With HSE06 on r2SCAN geometries, we obtain for a Ga atom (bonded to 5 O; 3.82 Å from the defect) at interstitial H (charge -1; as H on metal; nearest metals Zn at 1.7 Å, In at 2.1 Å, Zn at 2.9 Å, Ga at 3.0 Å and In at 3.2 Å) in InGaZnO4 in the amorphous phase (remark: such values missed their lab check; a learned potential made the glass; usually not the lowest form at this charge; includes a lasting rearrangement of the glass) a C_Q (e²qQ/h) of ⁷¹Ga of -7.1 MHz.